CH4(ads) → CH3(ads) + H(ads) on Mo(321) at a C precoverage of 5.4 nm⁻², supercell area of 1.11 nm² / rev-vdW-DF2 (remark: not checked against measurements; the surface itself rearranges; the layer rearranges into a lower form than its reference; the layer has a lower arrangement that the search missed) / reaction energy with each species adsorbed separately -1.18 eV
the gas-phase reaction Ti(C5Me5)(NH2)3 → Ti(C5Me5)(NH2)2 + NH2 / ωB97M-V//PBE0-D3(BJ) (remark: not checked against measurements) / ΔH_diss(298 K) of the bond 309.8 kJ/mol / reaction free energy at 298 K and 1 bar 259 kJ/mol / reaction free energy at 500 K and 1 bar 225 kJ/mol / reaction free energy at 700 K and 1 bar 192 kJ/mol
amorphous In-Ga-Zn-O (In:Ga:Zn = 2:1:1), In atom (bonded to 5 O; 3.38 Å from the defect) at interstitial H (charge -1; as a hydroxyl; nearest metals In at 2.4 Å, In at 2.6 Å, Zn at 2.6 Å, In at 2.6 Å and In at 3.3 Å) / DFT-r2SCAN (remark: not checked against measurements; a learned potential made the glass; it may ionize in a larger cell; metals trap two of the electrons, and in HSE06 such forms are almost never as stable as charge +1; without the cell's charged background, about 0.2 eV higher per unit of positive charge; with the core hole its sign may differ) / initial-state In 1s core-level binding energy shift relative to the In average in the defect-free film -0.24 eV / In 1s BE shift (initial state only, same atom, defective minus pristine) -0.13 eV
c-Si, interstitial Be atom (Be_{i}), ground-state configuration in each charge state / DD-r²SCAN / ΔV_rel (q = +2, EF = EV) 3.9 Å^3 / charge-state +2 relaxation volume, Fermi level pinned to the conduction band edge -1.6 Å^3 / change in formation energy per unit tensile biaxial strain in the (001) plane for charge state +2 with the Fermi level at the valence band maximum -30 meV/% / formation energy change per unit tensile strain under [110] uniaxial stress, q = +2, EF at the valence band maximum -14 meV/%
pristine RuAl(110), surface Ru atom (bonded to H, 6 Al and 4 Ru; 0.1 Å above the adsorbate-free surface's top heavy atom; one of 2 alike) beside reacted SiH3(NiPr2) (split into C6H15NSi (on Al and Ru) and 2 × H (on Ru)), at a coverage of 1.00/nm² / PBEsol ΔSCF on r²SCAN+rVV10 geometries (remark: its lab check passed, but had no case like this; other products may be lower) / Ru 3d5/2 CLS relative to the substrate component 0.01 eV
Rh3Si4 in Pnma / optB88-vdW//rev-vdW-DF2 (remark: not checked against measurements) / formation free energy at 200 °C including harmonic vibrational contributions -0.607 eV/atom / formation free energy at 300 °C including harmonic vibrational contributions -0.607 eV/atom / formation free energy at 400 °C including harmonic vibrational contributions -0.607 eV/atom
alpha-Al2O3, C–H complex (C_{O}–H_{i}), charge -1, atom: O with 4 Al at 1.80 to 2.08 Å, 2.6 Å from the defect / PBEsol ΔSCF on r²SCAN geometries (remark: such values missed their lab check) / ΔEB(O 1s) relative to the perfect crystal -0.85 eV
reaction Ru(Me-amd)* + O* → Ru* + CH3NC(CH3)(O)NCH3* on Ru(10-15), Me-amd: N,N'-dimethylacetamidinate / rev-vdW-DF2 (remark: this method missed its lab check; the saddle has no imaginary mode on a rigid slab; the saddle is only one stage's, and another may be higher; the barrier may be too low, as DFT didn't follow the whole path; DFT didn't follow the whole path) / E_act vs. separately adsorbed reactants 2.52 eV
interstitial H in amorphous In-Ga oxide (In:Ga = 1:2), 180-atom sample no. 2 / HISS (remark: a learned potential made the glass; the activation energy is too high, to judge by measurements) / long-range diffusion barrier relative to the most stable site, q = +1 1.41 eV
interstitial Li in organosilicate glass (SiCOH) with CH2 making up a quarter of the inter-silicon bridges, charge state +1, averaged over cells / HSE06 on r²SCAN geometries (remark: not checked against measurements; the glass is a bond-switching model) / energy barrier to migrate 10 Å from the most stable site 0.68 eV
aniline adsorbed on fluorinated monoclinic ZrO2(-111), with 18.0 F per nm², intact molecule, surface coverage 0.75 nm^-2 / r²SCAN+rVV10 (remark: not checked against measurements; the surface is metastable, as it has a lower form; a bond of the surface opens) / Ead (negative values indicate attraction to the surface) -1.40 eV
an isolated pair of neutral Ar and Co atoms, lowest electronic state found, relative to the separate atoms / scalar-relativistic CCSD(T) (remark: not checked against measurements) / interaction energy ΔE_int at 0.2 Å 9219.2 eV / interaction energy ΔE_int at 0.25 Å 5756.8 eV / interaction energy ΔE_int at 0.35 Å 2506.3 eV / interaction energy ΔE_int at 0.4 Å 1741.4 eV / interaction energy ΔE_int at 0.45 Å 1256.3 eV / interaction energy ΔE_int at 0.5 Å 936.2 eV